First-principles data

ordered ZnS0.5Se0.5 (R3m, #160) by LDA (VWN) (remark: doubtful: it includes the strain energy of another functional's geometry) → energy relative to the Cm phase -1.82 meV per atom